DFT results

When rhombohedral Hg2PI (space group R3m, #160) (+2.4% uniaxial strain along [11-20]) is calculated with PBE+D3(BJ), the lattice parameter a is 4.354 Å, the lattice parameter c is 22.95 Å, the density is 7.259 g cm⁻³, the average nearest-neighbor distance is 2.610 Å, the d_min(Hg–first shell) is 2.443 Å and the distance from Hg to its farthest first-shell neighbor is 2.550 Å.
We ran PBE+U on Rb6MnO4 (space group P63mc) and found that its lattice parameter a is 9.157 Å and its lattice parameter c is 6.991 Å.